DFT (PBE) run on SnPb6Se7 [I4/mmm] finished: B_0 = 47 GPa
DFT (PBEsol) run on L12 La3In [Pm-3m] finished: DOS near E_F (about ±0.2 eV) = 1.378 states/eV per atom, mean carrier speed at the Fermi energy = 3.074 10⁵ m/s, polycrystalline shear modulus in the Voigt-Reuss-Hill approximation = 21.04 GPa, Young's modulus (Voigt–Reuss–Hill average) = 54.39 GPa, C11 = 63.30 GPa, C12 = 33.95 GPa
DFT (PBE) run on GaAl5P6 [P31m], same cell size and shape as Al5GaAs6 finished: C33 = 118.4 GPa, C44 = 37.16 GPa, Poisson's ratio from the Hill-averaged bulk and shear moduli = 0.149, longitudinal sound velocity v_l (polycrystalline) = 6.718 km s⁻¹, polycrystalline transverse sound velocity = 4.314 km s⁻¹, θ_D from the mean sound velocity = 492.3 K
DFT (PBEsol) run on AlScYN3 [Imm2], same cell size and shape as YScGaN3 finished: calculated E_g = 0.52 eV